{"formula": "α-cristobalite SiO2(101) surface with 4.9 single silanol groups per nm²", "case": "C atom (in C7H11Ru; bonded to 2 H, C and Ru; one of 2 alike) of the adsorbed product of the step O-H* + Ru(EtCp)(dmpd) → O-Ru(dmpd)* + EtCpH (dmpd = 2,4-dimethylpentadienyl), adsorption density 0.61 nm⁻²", "xc": "PBEsol ΔSCF on r2SCAN+rVV10 geometries", "remark": "its lab check passed, but had no case like this; the product may have lower forms", "core-level C 1s binding energy (from the vacuum level of the adsorbate-free surface, calibrated to one measured line) [eV]": 289.78}